- NiRu (P4/mmm, #123): WC electronic DOS in a window of about ±0.2 eV centered on the Fermi energy 1.431 states/eV per atom, ⟨vF⟩ 3.576 10⁵ m/s